Calculated properties

compound  space group  case  theory  remark  highest zone-center phonon [cm-1]
InCuBeSe3  No. 8  -  PET-OMAD-S (machine-learned potential)  without LO-TO splitting  504
PbZnO3  No. 155  -  PBEsol  without LO-TO splitting  553
Al4Ga3InSb8  No. 160  -  MACE-MPA-0 (machine-learned potential)  without LO-TO splitting  292
CdSiN2  I-42d  +2.4% biaxial strain in the (001) plane, other dimensions held  PBEsol  without LO-TO splitting  851
PNO  No. 24  -0.8% [100] uniaxial strain  r²SCAN+D4  without LO-TO splitting  1276
HgCd2ZnS4  No. 111  -  HSE06  without LO-TO splitting  297
Sn3Pt2S8Se2  P3m1  -0.5% uniaxial strain along [11-20]  PET-OMat-S+D3(BJ) (machine-learned potential)  without LO-TO splitting  348
Hg3MgTe4  No. 38  -  r2SCAN  without LO-TO splitting  245
L12 Ni3Ge  -  +0.8% [111] uniaxial strain  PET-OMat-S (machine-learned potential)  without LO-TO splitting  287
Cd2La  No. 227  -  optB88-vdW  without LO-TO splitting  170
Fe2Sr2OS2H2  No. 139  -  MACE-MPA-0 (machine-learned potential)  without LO-TO splitting  854
TiCu2F6  No. 162  -  PET-MAD-S 1.6+D3(BJ) (machine-learned potential)  without LO-TO splitting  520